First-principles data

In2Al3As5 (space group I-4m2) by HSE => calculated minimum direct band gap 1.732 eV
zinc-blende GaN, (110)-plane biaxial strain: +2.4%, cell clamped out of plane by HSE => calculated minimum direct band gap 2.587 eV [lab value: unstrained GaN (cubic, F-43m): band gap 3.3 eV]
S (space group P3221), +1.5% uniaxial strain along [0001], other dimensions held by DFT-LDA (remark: doubtful: it relaxed to a cell whose proportions differ from the given one's by over 8%) => calculated minimum direct band gap 1.500 eV
PbGeO4 (space group Pnc2) by DFT-LDA => calculated minimum direct band gap 0.299 eV